crystal & space group & case & method & result \\
\hline
beta-diarsenic tritelluride & R$\bar{3}$m & temperature: 600, doping: 20 & r2SCAN meta-GGA & n-type conductivity mass at 600 K and a doping level of 10²⁰ cm⁻³ 0.18 mₑ; n-type N$_v$*K* at 600 K and a carrier density of 10²⁰ cm⁻³ 11.0; transport effective mass of holes for p = 10²⁰ cm⁻³ at 600 K 0.19 mₑ; Fermi surface complexity factor at 600 K for a hole concentration of 10²⁰ cm⁻³ 10.3; p-type PF_max (best axis, 600 K, τ = 10 fs) 68.5 μW/(cm K²) \\
BiAlO3 & R3m & - & r2SCAN meta-GGA & magnetic moment 0.00 μB/atom \\
Sr$_4$SnTe$_5$ & Imm2 & - & a fit to the RPA's screening (on r²SCAN's bands) & screening wavenumber 1.13 Å⁻¹ \\
CsCu$_3$ZnTe$_3$ & R3m & - & r²SCAN+rVV10 & atomic volume 30.1 Å³/atom \\
K$_2$ZrO$_3$ (potassium metazirconate) & Cmcm & - & r2SCAN meta-GGA & separation ΔE between the top valence band and the next lower band at the hole band edge 0.32 eV; minimum energy separation to the next conduction band for states near the CBM 0.89 eV; minimum splitting between the top two valence bands near the VBM 0.12 eV \\
AuCu3-type ThSn$_3$ & - & - & r²SCAN, quasi-harmonic to first order & α$_V$/3 at room temperature (r2SCAN) 17.3 ×10⁻⁶ K⁻¹; linear thermal expansivity α averaged from 300 K to 1000 K using the r2SCAN meta-GGA 17.6 ×10⁻⁶ K⁻¹; mode-averaged Grüneisen parameter at room temperature calculated with the r²SCAN functional 2.43; thermal pressure coefficient αK_T at room temperature calculated with r²SCAN 3.77 MPa/K \\
LaTaF8 & P-4 & - & r2SCAN meta-GGA & magnetic moment 0.00 μB/atom \\
NaPb$_2$NdS$_4$ & P4/mmm & - & r²SCAN+rVV10 & ΔH$_f$ -1.32 eV per atom \\